Calculated properties

HSE06@PBE run on GaCaGeH in P3m1, #156, (112̄0)-oriented surface, film 6.2 angstroms in thickness finished: calculated band gap E_g = 0.83 eV